First-principles data

formula; space group; functional; result
tetragonal AgHg2GaSe4; #82; r2SCAN+rVV10; cell volume per atom 26.7 Å³ per atom
(10-10) hexagonal PtTl surface; #194; DFT (r2SCAN); electron work function 4.14 eV